{"formula": "monoclinic HfO2", "case": "Cd replacing Hf (Cd_{Hf}), total spin moment of 1 μB in the -1 charge state and 0 μB in the -2 charge state", "xc": "HSE06 + one-dimensional multiphonon theory", "remark": "one charge is never the lowest (negative U); the carrier changes its orbital on the way; the host also self-traps holes; from an extrapolated curve; other routes probably dominate; such values missed their lab check badly, and real capture can be far faster", "direct MPE hole capture cross section at room temperature (initial charge -2) [cm²]": 2.6e-15, "direct MPE hole capture cross section at 150 K (initial charge -2) [cm²]": 5.3e-15, "direct MPE hole capture cross section at 450 K (initial charge -2) [cm²]": 1.6e-15, "Cp (300 K, direct multiphonon capture, defect charge q = -2 before capture) [cm³/s]": 1.7e-08, "thermal activation energy of σp near 300 K, hole capture by the defect in charge state -2 [eV]": -0.03}
{"formula": "4H-SiC", "sg": "P63mc", "case": "Tc on Si's site, on the quasi-cubic site of Si, net spin 2 μB at charge +1 and 1 μB at charge 0", "xc": "r2SCAN + one-dimensional multiphonon theory with HSE06 coupling", "remark": "other routes probably dominate; such values missed their lab check badly, and real capture can be far faster", "direct MPE hole capture cross section at room temperature (initial charge 0) [cm²]": 2.9e-23}
{"formula": "InGaZnO4", "sg": "P2/m", "case": "S on O's site, with its cations ordered, on the O site with 2 Ga + 2 Zn neighbours at a mean 1.99 Å, net spin 1 μB at charge +3 and 0 μB at charge +2, in a metastable form at charge +3", "xc": "r2SCAN + one-dimensional multiphonon theory with HSE06 coupling", "remark": "one charge is never the lowest (negative U); an unsure charge correction; one charge would lose its carrier to a band; other routes probably dominate; such values missed their lab check badly, and real capture can be far faster", "direct multiphonon electron capture cross-section at room temperature, charge state +3 [cm²]": 1.2e-24}
{"formula": "wurtzite GaN", "case": "Sr replacing Ga (Sr_{Ga}), total spin moment of 1 μB in the 0 charge state and 0 μB in the -1 charge state", "xc": "DD-r2SCAN + one-dimensional multiphonon theory with HSE06 coupling", "remark": "from an extrapolated curve; near or past the s-wave limit, so it only shows fast capture; such values missed their lab check badly, and real capture can be far faster", "direct MPE hole capture cross section at room temperature (initial charge -1) [cm²]": 1.2e-14}
{"formula": "beta-Si3N4", "sg": "P63/m", "case": "As on N's site, on the N site with 3 Si neighbours at a mean 1.74 Å, net spin 1 μB at charge -3 and 0 μB at charge -4", "xc": "DD-r2SCAN + one-dimensional multiphonon theory with HSE06 coupling", "remark": "it has rearranged away from the named sites; one charge is never the lowest (negative U); an unsure charge correction; the repulsion is overstated; such values missed their lab check badly, and real capture can be far faster", "direct multiphonon electron capture cross-section at room temperature, charge state -3 [cm²]": 3.3e-21}